DFT results

Within PBEsol on r2SCAN+rVV10 geometries, a free-standing (100) film of 6 cation layers cut from polar orthorhombic (Pca21) Hf0.5Zr0.5O2 (polar axis c, Hf and Zr in alternate planes, at +3% biaxial strain, bare) (remark: not checked against measurements; it may have no barrier to the lower form; only metastable) is found to have a surface energy γ (mean of both faces, relative to the equally strained crystal) of 1.68 J/m^2, an energy difference ΔE relative to the undeformed monoclinic (P21/c) bulk crystal of 613.6 meV per cation and a vacuum level difference between the polar faces (positive minus negative) of 0.43 eV.
Within HSE06 on r2SCAN+rVV10 geometries, a substrate-free HfO₂ film with a thickness of 4 cation layers, cut parallel to the (101) plane of the polar Pca21 crystal (polar axis [001], coverage of 3 H₂O per 36 Å² on each face, with 1 H⁺ per 36 Å² shifted from the positive face to the negative face) (remark: not checked against measurements) is found to have a surface energy γ (mean of both faces, relative to the crystal and free H2O at 0 K) of -0.04 J/m^2, a formation energy relative to monoclinic P21/c bulk and gas-phase H₂O at 0 K of 50.3 meV per cation, a ΔE_bulk of the parent phase relative to the m-phase (P21/c) of 72.4 meV per cation and a ΔE_ads per cell for H₂O on the clean film (negative for exothermic adsorption) of -8.288 eV.
Within PBEsol on r2SCAN+rVV10 geometries, a substrate-free ZrO₂ film with a thickness of 6 cation layers, cut parallel to the (010) plane of the polar Pca21 crystal (polarization axis c, +3% applied biaxial strain, adsorbate-free) (remark: not checked against measurements; it may have no barrier to the lower form; only metastable) is found to have a surface energy γ (mean of both faces, relative to the equally strained crystal) of 1.55 J/m^2, an energy difference ΔE relative to the undeformed monoclinic (P21/c) bulk crystal of 588.1 meV per cation and an absolute vacuum-level difference between the two surfaces of 0.00 eV.
Within one-shot HSE06 on r2SCAN+rVV10 orbitals and geometries, a free-standing (100) film of 6 cation layers cut from rutile (P42/mnm) TiO2 (2×2 cell, with 8 H2O taken up on each face per 54 Å² cell) (remark: the same calculation in r2SCAN+rVV10 missed its lab check) is found to have a surface energy γ (mean of both faces, relative to the crystal and free H2O at 0 K) of -0.77 J/m^2 and a binding energy per adsorbed H₂O relative to the pristine film (negative for favorable binding) of -0.641 eV.
Within r2SCAN+rVV10, a free-standing (110)-cut membrane of rutile-structured SnO₂ (P42/mnm) comprising 4 cationic layers (nothing adsorbed on either face) (remark: not checked against measurements) is found to have a surface energy γ (mean of both faces) of 1.52 J/m^2, an energy above the bulk P42/mnm rutile phase of 508.3 meV per cation and an absolute vacuum-level difference between the two surfaces of 0.00 eV.